{"compound": "monoclinic Ag2InYBa2S2Se4", "space_group": "#12", "system": "-0.75% [100] uniaxial strain", "method": "DFT-HSE06", "computed band gap [eV]": 1.39}
{"compound": "rhombohedral TiHf3Se8", "space_group": "#166", "method": "r²SCAN+D3(BJ)", "volume [Å³ per atom]": 25.0}
{"compound": "tetragonal AgPt2Fe", "space_group": "#123", "method": "r²SCAN+rVV10", "remark": "without LO-TO splitting", "highest Γ-point phonon frequency [cm⁻¹]": 247}
{"compound": "GeAs4S7", "space_group": "P-3m1", "system": "on the lattice of GeSb4S7", "method": "r²SCANh", "computed band gap [eV]": 0.56}
{"compound": "NbIr2Al5", "space_group": "I4/mmm", "method": "DFT (LDA)", "remark": "doubtful: it includes the strain energy of another functional's geometry", "enthalpy of formation [eV/atom]": -0.65}
{"compound": "triclinic InSc3La4O12", "space_group": "#2", "method": "MACE-MPA-0 (machine-learned potential)", "volume [Å³ per atom]": 13.8}
{"compound": "Fe4PtPd", "space_group": "F-43m", "method": "MACE-MPA-0 (machine-learned potential)", "enthalpy of formation [eV/atom]": -0.04}
{"compound": "CuAg", "space_group": "P21/m", "method": "DFT-HSE06", "electronic DOS in a window of about ±0.2 eV centered on the Fermi energy [states/eV per atom]": 0.262, "mean Fermi velocity ⟨v_F⟩ [10⁵ m/s]": 12.34, "polycrystalline shear modulus in the Voigt-Reuss-Hill approximation [GPa]": 24.70, "modulus of elasticity (Hill average) [GPa]": 68.56, "Poisson's ratio from the Hill-averaged bulk and shear moduli": 0.388, "polycrystalline longitudinal sound velocity [km/s]": 3.764}